Crystal, Symmetry, Case, Functional, Result
IrCo6Ni5(001) slab, "Immm, #71", 10.4 Å film, LDA, net magnetization 1.18 μB/atom
Zr3Fe(100) slab, "Cmcm, #63", 4.9 Å film, HSE06, computed Eg 0.00 eV